Computed values

When Ag3ZnSn (P21/m) is calculated with r2SCAN, the nearest-neighbour Zn–Zn distance is 2.57 Å, the shortest Ag–Zn bond length is 2.67 Å and the shortest Ag–Sn bond length is 2.82 Å. When Zn2PaI8 (C2/m) is calculated with r2SCAN+rVV10, the calculated band gap is 1.10 eV. When monoclinic C₂H₈CaN₈O₆ (C2/c) is calculated with r2SCAN+rVV10, the energy separation ΔE to the next valence band is 0.00 eV. When trigonal IrNaCs₂H₆ (P3̄m1) is calculated with r2SCAN shifted to the HSE06 gap+SOC, the no(589 nm) is 1.79 and the refractive index for 589 nm light polarised parallel to the c-axis is 1.77. When orthorhombic Ni₂FeBa₂N₂ (Cmce) is calculated with r2SCAN, the principal component of the electric field gradient at the barium site is -11.0 ×10²¹ V/m², the Ba quadrupolar asymmetry parameter ηQ is 0.95, the abs(CQ) for Ba is 62.9 MHz, the maximum barium nuclear quadrupole resonance (NQR) frequency is 35.9 MHz, the principal component of the electric field gradient at the iron site is -11.3 ×10²¹ V/m² and the Fe quadrupolar asymmetry parameter ηQ is 0.30. We ran r2SCAN on tetragonal InPd₂Zr₃ (P4/mmm) and found that its unscreened intraband plasma energy is 4.24 eV, its lowest principal unscreened plasma frequency is 3.69 eV, its energy of the lowest-lying plasmon is 12.09 eV, its −ε′/ε″ (633 nm) is 0.29, its opaque-surface solar absorptance α_sol is 40 % and its T_vis of a 10 nm film is 34 %. We ran r2SCAN shifted to the HSE06 gap on LaAcNb2O8 (I-4) and found that its no(589 nm) is 2.09 and its refractive index for 589 nm light polarised parallel to the c-axis is 2.03. We ran r2SCAN on cubic Co₂LiGe (Fm3̄m) and found that its magnetic moment is 0.00 μB/atom. When La6Zn5 (Immm) is calculated with r2SCAN, the La 5d PDOS per atom integrated over occupied states is 2.6, the centre of gravity of the occupied La 5d states with respect to the Fermi energy is -1.39 eV, the La 4f PDOS per atom integrated over occupied states is 0.1, the centre of gravity of the occupied La 4f states with respect to the Fermi energy is -0.89 eV, the Zn 3d PDOS per atom integrated over occupied states is 9.9 and the centre of gravity of the occupied Zn 3d states with respect to the Fermi energy is -7.13 eV. When orthorhombic Sn₄Ga₂Ba (Cmmm) is calculated with r2SCAN, the principal component of the electric field gradient at the barium site is 4.18 ×10²¹ V/m², the Ba quadrupolar asymmetry parameter ηQ is 0.82, the abs(CQ) for Ba is 23.8 MHz, the maximum barium nuclear quadrupole resonance (NQR) frequency is 13.2 MHz, the principal component of the electric field gradient at the gallium site is 3.44 ×10²¹ V/m² and the Ga quadrupolar asymmetry parameter ηQ is 0.72. When ScZr5Ni6 (Immm) is calculated with r2SCAN, the ρλ along the worst axis is 17.5 ×10⁻¹⁶ Ω m². When monoclinic Sn₃Zr₂Sc₄C₃ (C2/c) is calculated with r2SCAN, the principal component of the electric field gradient at the zirconium site is 3.06 ×10²¹ V/m², the Zr quadrupolar asymmetry parameter ηQ is 0.24, the abs(CQ) for Zr is 13.0 MHz and the maximum zirconium nuclear quadrupole resonance (NQR) frequency is 3.86 MHz. When triclinic PaAgLi₂Cl₈ (P1̄) is calculated with r2SCAN+rVV10, the Bader volume averaged over Li sites is 3.7 Å³, the Bader volume averaged over Ag sites is 21.2 Å³, the Bader volume averaged over Pa sites is 17.6 Å³ and the Bader volume averaged over Cl sites is 32.9 Å³. When cubic UScRa₂O₆ (Fm3̄m) is calculated with r2SCAN+U, the magnetic moment is 0.00 μB/atom. We ran r2SCAN+rVV10 on rhombohedral Sn₂LiNaBr₆ (R3) and found that its ΔEf is -1.17 eV per atom. When rhombohedral Pb₂Rh₃S₂ (R3̄m) is calculated with r2SCAN, the width of the hyperbolic region is 0.00 eV and the ⟨ε2^inter⟩ (800–2500 nm) is 28. When orthorhombic HfInAgS₃ (Cmcm) is calculated with r2SCAN, the linear pressure coefficient of Eg is -31.9 meV/GPa, the calculated band gap volume deformation potential is 1.50 eV, the calculated V(∂Eg^dir/∂V) is 0.61 eV and the inverse volume compressibility is 46.9 GPa. We ran r2SCAN+rVV10 on hexagonal FrAs₄O₆Cl (P6/mmm) and found that its electron DOS mass mde is 0.53 m_e, its NC (300 K) is 9.8e+18 cm⁻³, its energy separation to the next conduction band is 0.15 eV, its valence-band hole effective mass is 1.5 m_e, its valence band DOS mass is 4.9 m_e and its effective DOS Nv (T = 300 K) is 2.7e+20 cm⁻³. When monoclinic PtPd₃Ni₂ (C2/m) is calculated with r2SCAN, the elastic stiffness constant C11 is 255 GPa, the elastic stiffness constant C12 is 148 GPa, the elastic stiffness constant C13 is 169 GPa, the elastic stiffness constant C22 is 246 GPa, the elastic stiffness constant C23 is 162 GPa and the elastic stiffness constant C33 is 245 GPa. We ran r2SCAN+rVV10 shifted to the HSE06 gap on monoclinic TcSnBr₆ (C2/m) and found that its n(589 nm) at 42° from c is 0.85, its refractive index for 589 nm light polarised at an angle of 25° to the a-axis is 2.32 and its real part of the refractive index for E ∥ b at 589 nm is 2.55. We ran r2SCAN on rhombohedral WMg₂CaO₆ (R3) and found that its electron DOS mass mde is 14 m_e, its NC (300 K) is 1.3e+21 cm⁻³, its energy separation to the next conduction band is 0.03 eV, its valence-band hole effective mass is 6.7 m_e, its valence band DOS mass is 20 m_e and its effective DOS Nv (T = 300 K) is 2.2e+21 cm⁻³. When Sr2YbPaO6 (R-3m) is calculated with r2SCAN shifted to the HSE06 gap, the RI (long-wavelength limit) is 1.79, the electronic dielectric constant is 3.21, the n(589 nm) is 1.81, the double refraction at long wavelengths is 0.029, the Δn at 589 nm is 0.030 and the constringence is 63. We ran r2SCAN on tetragonal Gd₂CaS₂F₄ (I4/mmm) and found that its Bader volume averaged over Ca sites is 11.1 Å³, its Bader volume averaged over Gd sites is 14.9 Å³, its Bader volume averaged over S sites is 24.2 Å³ and its Bader volume averaged over F sites is 12.9 Å³. When Pr8B7Cl7 (P-1) is calculated with r2SCAN, the opaque-surface solar absorptance α_sol is 64 %, the T_vis of a 10 nm film is 48 %, the width of the hyperbolic region is 0.00 eV and the ⟨ε2^inter⟩ (800–2500 nm) is 12. We ran r2SCAN on La2ZnGa4Al3 (P-4m2) and found that its shortest Ga–Al bond length is 2.50 Å, its shortest Zn–Ga bond length is 2.60 Å and its shortest La–Al bond length is 3.35 Å. We ran r2SCAN+U on monoclinic MoScCa₂O₆ (C2/m) and found that its magnetic moment is 0.00 μB/atom. When Ba2CoTiO6 (C2/m) is calculated with r2SCAN+U shifted to the HSE06 gap, the principal refractive index at 589 nm (21° from b) is 2.51, the refractive index for 589 nm light polarised at an angle of 29° to the a-axis is 2.55 and the n(589 nm) at 43° from c is 3.33. We ran r2SCAN+rVV10 on monoclinic C₁₆H₂₀N₂O₂ (P2₁) and found that its calculated lowest direct bandgap is 3.74 eV. We ran r2SCAN+rVV10 on monoclinic Ac₂PrRb₃S₆ (C2/m) (remark: 4f levels left out) and found that its hull distance is 5 meV/atom, its crystal density is 4.58 g/cm^3 and its DFT+SOC formation energy is -2.144 eV per atom. We ran r2SCAN on tetragonal Ga₄IrSc₅ (P4/mmm) and found that its calculated band gap with SOC is 0.00 eV. We ran r2SCAN on Ba2Pt3 (Cmce) and found that its ε″ (interband, 3 eV) is 12 and its ε″ (interband, 5 eV) is 6.5. When monoclinic ScGe₃Te₆ (P2₁/m) is calculated with HSE06, the calculated band gap is 0.00 eV.